According to HSE06+D3(BJ), a 2D sheet of triclinic SbP (antimony phosphide) (space group #2) (1 ML) (remark: doubtful) has a work function of 4.5 eV.
According to MACE-MPA-0 (machine-learned potential), Y2Sc3SiTe5 (space group C2/m) has a volume of 29 Å³ per atom.
At the MS1 level, a Cl substitutional on Te (Cl_Te) (next to 1 As and 2 Sb) in orthorhombic SbAsTe₃ (space group #62) (site fraction 1/24) shows a calculated widest gap near the Fermi level of 0.205 eV and a calculated gap between filled and empty levels of 0.000 eV.
At the PBEsol level, a (100) film of Zr2Ni2Sb (about 10 Å thick (on the ordered crystal's own axes)) shows a density of states within about 0.2 eV of the Fermi level of 0.670 states/eV per atom.
At the HSE06 level, the (112̄0) face of trigonal magnesium cadmium selenide (MgCd₂Se₃) (space group #164) (d_slab = 7.9 Å) shows a mean distance to the nearest neighbour of 2.609 Å, a distance between the film's outermost nuclei of 6.354 Å and a shortest distance between two atoms of 2.535 Å.
According to PBEsol, the (110) face of tetragonal titanium tungsten chromium nitride (TiW₂CrN₂) (space group #99) (d_slab = 8.4 Å) has a surface energy of 2.3 J/m².
At the MS-PBEl level, the (100) surface of AuSb (space group Pnma) (12.3 Å film) shows a work function of 4.3 eV.
At the r²SCAN level, monoclinic strontium rhodium oxide (SrRhO₄) (space group #15) shows an energy of formation of -1.5 eV per atom.
At the MEAM (force field) level, trigonal Pt-Ni compound PtNi₅ (space group #164) shows a volume of 12 Å³ per atom.
At the PBEsol+DMFT level, orthorhombic La₂CoO₄ shows a largest lasting moment of a d shell in the paramagnet of 2.803 μB and a largest instantaneous moment of a d shell of 2.845 μB.
At the vdW-DF level, a Cu substitutional on Ag (Cu_Ag) in tetragonal Y-Ag-In compound YAgIn₅ (space group #123) (site fraction 1/4) shows a density of states within about 0.4 eV of the Fermi level of 0.423 states/eV per atom.
According to vdW-DF3-opt1, O substituting for N in Mo3Pd2N (space group P4132) (1 in 4) has a density of states within about 0.4 eV of the Fermi level of 0.539 states/eV per atom.
At the HSE06 level, CsCuF3 (space group P4/mbm) shows a calculated band gap of 3.7 eV.
According to r²SCAN, the (100) surface of CaInClBr2 (space group Cmcm) (8.5 Å film) has a surface energy of 0.3 J/m².
According to AM05, the (112̄0) face of trigonal LaLuO₃ (lanthanum lutetium oxide) (space group #156) (d_slab = 3.7 Å) has an electron affinity of 0.9 eV.
At the PET-MAD-S 1.6 (machine-learned potential) level, Li2SiGe3As6 (space group P1) shows a bulk modulus of 49 GPa.
At the r²SCAN level, a neutral Pt vacancy (7-fold site) in Nb4Pt5Ge5 (space group C2) (28-atom cell, from the pure elements) shows a defect formation energy of 2.8 eV.
At the r2SCAN+rVV10 level, a neutral Se-on-Te antisite (site 1 of 4) in Mo4SSe3Te4 (space group P1) (24-atom cell) shows a mean outward shift of the defect site's first shell of neighbours of -0.041 Å and a largest shift of a host atom of 0.046 Å.
At the MACE-MPA-0 (machine-learned potential) level, Ir substituting for Ti (12-fold site) in Ti5Se4 (space group I4/m) (1 in 15) shows a substitution energy of 0.6 eV.
According to r2SCAN+rVV10, the (10-10) surface of Zr3RhNi2Ga3 (space group P-62m) (6.0 Å film) has a calculated band gap of 0.0 eV.
According to HSE06, tiemannite (mercuric selenide) has a calculated gap between filled and empty levels of 0.000 eV.
At the HSE06+D3(BJ) level, a 2D sheet of trigonal GeBiTe₃ (space group #162) (3-layer slab) shows a calculated band gap of 1.1 eV.
At the HSE06 level, an Au substitutional on Pt (Au_Pt) (7-fold site) in hexagonal strontium platinum silicide (SrPt₃Si₂) (space group #194) (site fraction 1/18) (remark: doubtful) shows a density of states within about 0.4 eV of the Fermi level of 0.324 states/eV per atom.
According to r²SCAN, a Hf substitutional on Ti (Hf_Ti) (site 1 of 2) in Ni3Ti-type TiPd₃ (site fraction 1/12) has a substitution energy of -0.8 eV.